formula; symmetry; system; theory; remark; result
Ag2SnTe3(100) surface; Imm2; 6.8 Å slab; GGA-PBEsol; -; density of states within about 0.2 eV of the Fermi level 0.340 states/eV per atom
Co2AgCu(010) surface; Cm; 5.2 Å slab; vdW-DF-cx; -; "density of states within about 0.2 eV of the Fermi level 1.030 states/eV per atom; spin polarisation near the Fermi level -67.02 %; largest spin moment on one atom 1.789 μB"
CoSi2; -; (110) film, about 9 Å thick, with V for the outermost Si; optB88-vdW; -; density of states within about 0.2 eV of the Fermi level 0.762 states/eV per atom
W3SiGe5(010) surface; Fmm2; 14.1 Å slab; GGA-PBE; -; density of states within about 0.2 eV of the Fermi level 0.602 states/eV per atom
AgCuSnSe3; Cm; -; GGA-PBE; doubtful; density of states within about 0.2 eV of the Fermi level 0.082 states/eV per atom
W2MoN3(010) surface; Cm; 5.7 Å slab; GGA-PBE; -; density of states within about 0.2 eV of the Fermi level 0.391 states/eV per atom
In3Te4; R-3m; -; GGA-PBE; -; density of states within about 0.2 eV of the Fermi level 0.237 states/eV per atom
NaTl-type LiZn; Fd-3m; -; r²SCAN; -; "density of states within about 0.2 eV of the Fermi level 0.290 states/eV per atom; mean Fermi velocity 10.67 10⁵ m/s"
PtSn4-type IrSn4(110) surface; -; 8.4 Å slab; WC; -; density of states within about 0.2 eV of the Fermi level 0.475 states/eV per atom
HfWN2(11-20) surface; P-6m2; 4.4 Å slab; GGA-PBE; -; density of states within about 0.2 eV of the Fermi level 0.764 states/eV per atom
LaPt2GeSi(100) surface; P4/nmm; 6.5 Å slab; GGA-PBE; -; density of states within about 0.2 eV of the Fermi level 0.630 states/eV per atom
W3Ge2Si4; Fmm2; -; rev-vdW-DF2; -; density of states within about 0.2 eV of the Fermi level 0.142 states/eV per atom
rock-salt ZrN; Fm-3m; (001) surface, 6.8 Å film; GGA-PBE; -; density of states within about 0.2 eV of the Fermi level 0.318 states/eV per atom
MgBi(11-20) surface; P-6m2; 9.1 Å slab; LDA; -; density of states within about 0.2 eV of the Fermi level 0.333 states/eV per atom
TaTiSi2; -; (100) slab, around 7 Å in thickness, indices relative to the ordered structure's axes; GGA-PBEsol; -; density of states within about 0.2 eV of the Fermi level 0.721 states/eV per atom
AgCuSn; I4/mmm; -; GGA-PBEsol; -; density of states within about 0.2 eV of the Fermi level 0.332 states/eV per atom
dhcp palladium(10-10) surface; P6_3/mmc; 9.5 Å slab; GGA-PBEsol; -; density of states within about 0.2 eV of the Fermi level 2.147 states/eV per atom
CoNiGeSi(010) surface; Pmn2_1; 15.8 Å slab; optB86b-vdW; -; density of states within about 0.2 eV of the Fermi level 0.557 states/eV per atom
titanium (Ti); -; (0001) slab, with a thickness of about 12 Å; GGA-PBEsol; -; density of states within about 0.2 eV of the Fermi level 0.966 states/eV per atom
2H-niobium disulfide; -; two-dimensional crystal, 1 ML; rVV10; -; density of states within about 0.2 eV of the Fermi level 0.982 states/eV per atom
NbPS; Immm; -; LDA (VWN); -; density of states within about 0.2 eV of the Fermi level 0.608 states/eV per atom
Lu; P63/mmc; -; GGA-PBE; -; "density of states within about 0.2 eV of the Fermi level 1.710 states/eV per atom; mean Fermi velocity 3.044 10⁵ m/s"
Ru3RhCo2Al6(100) surface; P2/m; 6.2 Å slab; GGA-PBEsol; -; density of states within about 0.2 eV of the Fermi level 0.915 states/eV per atom
Pd2Ni3; C2/m; (100) surface, 7.4 Å film; r²SCAN; -; "density of states within about 0.2 eV of the Fermi level 1.015 states/eV per atom; spin polarisation near the Fermi level -73.13 %; largest spin moment on one atom 1.087 μB"